crystal	symmetry	method	lowest optical phonon at the zone centre (negative if imaginary) [cm⁻¹]	mean electronic relative permittivity	long-wavelength refractive index (mean over directions)	birefringence (extraordinary less ordinary index)
La2Se3	P-3m1	DFT-r2SCAN	66.17	7.008	2.647	-0.034